[rVV10] rubidium-intercalated graphite (RbC8): V/N = 13.6 Å3/atom